{"compound": "(110) surface of germanium with every outermost atom terminated by a single hydrogen atom", "system": "etch step H(g) → H (on the site's own Ge), with the surface's Ge-Ge parted (the first reaction of H• near the Ge-Ge chain bond of (*Ge)(*GeH)2GeH), simulation cell of 1.36 nm²", "method": "r²SCAN+rVV10", "zero-point term in the energy of reaction, referenced to the separated reactants [eV]": 0.19}
{"compound": "unpassivated TiN(111) terminated by Ti", "system": "etch step CHF3(g) → CHF2 (on 3 Ti) + F (on 3 Ti) (CHF3 breaking its C-F bond), surface area of 0.93 nm² per cell", "method": "r²SCAN+rVV10", "remark": "its electronic state is in doubt; r2SCAN+rVV10's magnetism here may be an artefact", "zero-point correction to ΔE_r, infinitely separated reactants to product [eV]": -0.11}
{"compound": "Si(001)-(2×1), bare except at the reaction site", "system": "reaction GeCl3* → GeCl2* + Cl* (decomposition of an adsorbed fragment; the group's Cl moves to a surface Si atom that is two bonds from its site, and its Ge atom bonds to a surface Si atom that is two bonds from its site) at the two atoms of one dimer (Si-GeCl3 and Si-Cl), A = 2.36 nm² per surface cell", "method": "r²SCAN+rVV10", "remark": "the path was followed in a higher electronic state; the surface rearranged as it relaxed", "zero-point vibrational energy (ZPVE) correction to the reaction energy [eV]": 0.02}
{"compound": "MgAl₂O₄ in the amorphous state", "system": "reaction Al-O + HF → Al-F + H-O of one molecule with one Al-O bond, Al–O scission at a site chosen as representative, 1.73 Å bond, target Al bound to 4 O, leaving-group O shared by 2 Al and 2 Mg at 118°, 127° and 130° to the cleaved bond", "method": "r²SCAN+rVV10", "remark": "a learned potential made the glass; other bonds change too; the molecule falls apart with no barrier; the attacked bond doesn't fully break", "ZPE correction to ΔE_rxn (relative to the separated gas molecule and glass) [eV]": 0.13}
{"compound": "(101)-oriented alpha-cristobalite SiO₂ with a silanol number of 4.9 OH/nm2 (all single silanols)", "system": "reaction O-H* + O-Mg(C5H5)* → (O)2Mg* + CpH (later ligand exchange; following O-H* + MgCp2 → O-Mg(C5H5)* + CpH; the grafted Mg is bonded to one O and one OH of the surface), in-plane supercell area of 1.63 nm²", "method": "r²SCAN+rVV10", "remark": "may be largely strain", "zero-point correction to the reaction energy to the separated products [eV]": -0.04}
{"compound": "fluorinated (1̄11)-oriented slab of monoclinic HfO₂ with 18.3 × 10¹⁴ fluorine atoms per cm²", "system": "ligand transfer F* + CH3COOH → CH3COO* + HF, which hands CH3COO to a top Hf atom (originally bonded to 5 F and 3 O), surface area of 1.31 nm² per cell", "method": "r²SCAN+rVV10", "remark": "other bonds change too; the ligand ends on another atom; the starting site has a lower form; the surface is metastable, as it has a lower form", "zero-point contribution to the reaction energy with reactants and products both at infinite separation [eV]": -0.06}
{"compound": "otherwise H-covered 3C-SiC(001)-2×1", "system": "reaction AlCl3(g) → AlCl2* + Cl* (dissociative adsorption) at the two atoms of one dimer (bare Si and bare Si), 1.52 nm² cell", "method": "r²SCAN+rVV10", "change in the product's energy relative to the separated reactants on including ZPE [eV]": 0.06}
{"compound": "Zn₂SiO₄ in the amorphous state", "system": "reaction Zn-O + HCl → Zn-Cl + H-O of one molecule with one Zn-O bond, d(Zn–O) = 1.92 Å, site selected for a low-lying TS and product, Zn attacked (4 O neighbours), O leaving (1 Si + 2 Zn, at 94° and 153° to the bond)", "method": "r²SCAN+rVV10", "remark": "a learned potential made the glass; other bonds change too; the molecule splits at another bond first; the attacked bond doesn't fully break; counted from a lower form of the glass", "ZPE correction to ΔE_rxn (relative to the separated gas molecule and glass) [eV]": 0.16}
{"compound": "RuAl(110) at a terrace F density of 4.0 per nm²", "system": "etch step *RuF + *F → RuF2(g) (the Ru is an adatom, and takes F from the terrace), surface area of 1.00 nm² per cell", "method": "r²SCAN+rVV10", "remark": "r2SCAN+rVV10's magnetism here may be an artefact; the open-shell product is less sure", "zero-point correction to the reaction energy to the separated products [eV]": -0.03}
{"compound": "In₂O₃ in the amorphous state", "system": "reaction In-O + HCl → In-Cl + H-O of one molecule with one In-O bond, attack on the In of one InO5 unit, at a 2.02 Å bond selected for a low-lying product, leaving O shared by 3 In at 91° and 119° to that bond", "method": "r²SCAN+rVV10", "remark": "a learned potential made the glass; other bonds change too; the molecule falls apart with no barrier; the attacked bond doesn't fully break", "ZPE correction to ΔE_rxn (relative to the separated gas molecule and glass) [eV]": 0.17}
{"compound": "β-Si₃N₄(0001) terminated with 6.0 NH₂/nm² and 6.0 NH/nm²", "system": "etch step (*N)2(*NH)Si(NH2) + HF(g) + HF(g) → (*N)(*NH)SiF(NH2) + *NH + HF(g) (HF breaking the Si-N back bond (to *N), with a second HF as the proton's relay), surface area of 1.50 nm² per cell", "method": "r²SCAN+rVV10", "zero-point contribution to the reaction energy with reactants and products both at infinite separation [eV]": 0.16}
{"compound": "Si0.5Ge0.5(100)-(2×1), with one Cl on each dimer atom", "system": "etch step (*Ge)(*Si)GeCl2 + H(g) → (*Si)GeHCl2 + *Ge• (H• breaking the Ge-Ge back bond; once the site has reacted with 1 Cl2), at a site with one Ge that starts bonded to Cl at 2.18, Cl at 2.27, Si at 2.44 and Ge at 2.52 Å, whose 2.52 Å bond breaks, 1.22 nm² cell", "method": "r²SCAN+rVV10", "remark": "includes the strain of a crowded layer; one random arrangement of the alloy; other bonds change too", "zero-point term in the energy of reaction, referenced to the separated reactants [eV]": 0.22}